Calculated properties

KCdAs (P4/nmm), temperature: 300
functional: r²SCAN
largest principal value of the r2SCAN BTE lattice thermal conductivity tensor at 300 K: 2.13 W m-1 K-1
κ<sub>L</sub> (avg., isotopically pure, 300 K, r2SCAN-BTE): 1.76 W m-1 K-1
four-phonon contribution to the total scattering rate of heat-carrying phonons at 300 K (BTE, r2SCAN): 7.7 %
mean free path above which phonons carry half of the heat at 300 K (Boltzmann transport, r²SCAN): 17.4 nm
phononic thermal conductivity κ<sub>ph</sub> parallel to the crystallographic a axis at 300 K from the BTE at the r2SCAN level: 2.13 W m-1 K-1
κ<sub>L</sub> along b at 300 K (r2SCAN, phonon BTE): 2.13 W m-1 K-1